Computed values

Compound  Space group  System  Method  Remark  Result
CdSn2I6  C2/m  +1% [100] uniaxial strain  rVV10  -  strain energy E_s 0.162 meV atom⁻¹; axial stress under uniaxial loading (tensile positive) 0.139 GPa
In3BN2P2  P-4m2  biaxial ε_∥ = -0.75%, (001) plane  HISS+SOC  -  strain energy E_s 1.084 meV atom⁻¹; mean in-plane normal stress in the tension-positive convention -1.425 GPa
LiHgBr3  C2/m  biaxial ε_∥ = +0.5%, (001) plane  r2SCAN+D3(BJ)  -  strain energy E_s 0.114 meV atom⁻¹; mean in-plane normal stress in the tension-positive convention 0.132 GPa
YAl2  P6/mmm  biaxial ε_∥ = +2%, (0001) plane  DFT (PBEsol)  doubtful  strain energy E_s 7.656 meV atom⁻¹
MgMoN2  P63/mmc  +1% uniaxial strain along [0001]  PET-OMAD-S (machine-learned potential)  -  strain energy E_s 1.404 meV atom⁻¹; axial stress under uniaxial loading (tensile positive) 4.705 GPa
CdCN2  R-3m  biaxial ε_∥ = +1.6%, (11-20) plane  DFT (PBEsol)  -  strain energy E_s 3.858 meV atom⁻¹; mean in-plane normal stress in the tension-positive convention 3.020 GPa
GeSb2Te4  R3m  +1% [11-20] uniaxial strain  rVV10  -  strain energy E_s 0.512 meV atom⁻¹; axial stress under uniaxial loading (tensile positive) 0.485 GPa
AuSiAs  R3m  -1.5% [11-20] uniaxial strain  PET-OMAD-S (machine-learned potential)  -  strain energy E_s 1.328 meV atom⁻¹; axial stress under uniaxial loading (tensile positive) -1.261 GPa
CdGeP2 chalcopyrite  -  ε = -1.5% along [001], all other strain components zero  DFT (PBEsol)  -  strain energy E_s 1.561 meV atom⁻¹; axial stress under uniaxial loading (tensile positive) -1.516 GPa
AlN  P4_2/mnm  ε = +3% along [110], all other strain components zero  DFT (PBEsol)  -  strain energy E_s 9.816 meV atom⁻¹; axial stress under uniaxial loading (tensile positive) 9.581 GPa
MAX-phase Zr2InN  -  biaxial ε_∥ = -1.5%, (0001) plane  PET-OMat-S (machine-learned potential)  -  strain energy E_s 6.185 meV atom⁻¹; mean in-plane normal stress in the tension-positive convention -3.817 GPa
Li4AgCl5  R3m  +1% [1-100] uniaxial strain  r2SCAN meta-GGA  -  strain energy E_s 0.132 meV atom⁻¹; axial stress under uniaxial loading (tensile positive) 0.199 GPa
ordered Cd0.6Hg0.4S0.8Te0.2  Imm2  biaxial ε_∥ = +3%, (100) plane  PET-MAD-S 1.6 (machine-learned potential)  -  strain energy E_s 11.82 meV atom⁻¹; mean in-plane normal stress in the tension-positive convention 2.266 GPa
α-AgGaO2  R-3m  -1% uniaxial strain along [11-20]  PET-OMAD-S (machine-learned potential)  -  strain energy E_s 0.763 meV atom⁻¹; axial stress under uniaxial loading (tensile positive) -2.048 GPa
RbPtO6Cl  P312  +1% [0001] uniaxial strain  optB88-vdW  -  strain energy E_s 0.290 meV atom⁻¹; axial stress under uniaxial loading (tensile positive) 0.611 GPa
tetragonal PbTiO3  -  +1.2% [100]/[001] shear strain  DFT (PBEsol)  -  strain energy E_s 0.328 meV atom⁻¹; σ_shear 0.704 GPa
chalcopyrite CuAlS2  -  biaxial ε_∥ = -1.5%, (110) plane  PET-OMAD-S (machine-learned potential)  -  strain energy E_s 3.754 meV atom⁻¹; mean in-plane normal stress in the tension-positive convention -2.245 GPa
B2 TiRu  Pm-3m  +6.75% [001]/[110] shear strain  PET-OMAD-S (machine-learned potential)  -  strain energy E_s 17.11 meV atom⁻¹; σ_shear 5.819 GPa
Cs2LiInCl6  P-3m1  +0.75% [1-100] uniaxial strain  r2SCAN meta-GGA  -  strain energy E_s 0.125 meV atom⁻¹; axial stress under uniaxial loading (tensile positive) 0.183 GPa
Y3Au2In  P4/mmm  biaxial ε_∥ = -2%, (100) plane  PET-OMat-S (machine-learned potential)  -  strain energy E_s 5.947 meV atom⁻¹; mean in-plane normal stress in the tension-positive convention -1.952 GPa
YCuSnSe2S  Cc  biaxial ε_∥ = +1.2%, (100) plane  DFT (PBEsol)  -  strain energy E_s 1.921 meV atom⁻¹; mean in-plane normal stress in the tension-positive convention 1.123 GPa
Sn7Se2Te5  C2/m  +1.5% [100]/[010] shear strain  r2SCAN meta-GGA  -  strain energy E_s 1.084 meV atom⁻¹; σ_shear 0.761 GPa
Y2PdAg  P4/mmm  biaxial ε_∥ = -2%, (110) plane  r2SCAN+SOC  -  strain energy E_s 6.921 meV atom⁻¹; mean in-plane normal stress in the tension-positive convention -2.578 GPa
beta-cristobalite SiO2  I-42d  -1% [110] uniaxial strain  PET-MAD-S 1.6+D3(BJ) (machine-learned potential)  -  strain energy E_s 0.387 meV atom⁻¹; axial stress under uniaxial loading (tensile positive) -0.699 GPa
PtSi4C4Sn  P3m1  (11-20) in-plane biaxial strain of +1.5%, no out-of-plane cell relaxation  PET-OMat-S (machine-learned potential)  -  strain energy E_s 7.214 meV atom⁻¹; mean in-plane normal stress in the tension-positive convention 5.784 GPa
Cs2AgTaSe4  Fddd  +2% [010] uniaxial strain  DFT (PBEsol)  -  strain energy E_s 0.666 meV atom⁻¹; axial stress under uniaxial loading (tensile positive) 0.314 GPa
In3AlNP3  Cm  +5.4% [001]/[010] shear strain  MACE-MPA-0 (machine-learned potential)  -  strain energy E_s 5.958 meV atom⁻¹; σ_shear 1.687 GPa
ordered Sn0.1Ge0.3Si0.6  I-4m2  -2% [110] uniaxial strain  GFN1-xTB (tight binding)  -  strain energy E_s 2.163 meV atom⁻¹; axial stress under uniaxial loading (tensile positive) -1.439 GPa
ordered Sc0.5In0.5N  R3m  biaxial ε_∥ = -0.5%, (0001) plane  DFT (PBEsol)  -  strain energy E_s 0.701 meV atom⁻¹; mean in-plane normal stress in the tension-positive convention -1.376 GPa
PbSnSSe  R-3m  biaxial ε_∥ = -3%, (0001) plane  r2SCAN+rVV10  -  strain energy E_s 12.34 meV atom⁻¹; mean in-plane normal stress in the tension-positive convention -2.511 GPa
PbBiO2F  P2_1/m  +1.5% [001] uniaxial strain  DFT (PBEsol)  -  strain energy E_s 0.442 meV atom⁻¹; axial stress under uniaxial loading (tensile positive) 0.495 GPa
ferroelectric orthorhombic HfO2  -  +3.6% [100]/[010] shear strain  DFT (PBEsol)  -  strain energy E_s 5.984 meV atom⁻¹; σ_shear 4.797 GPa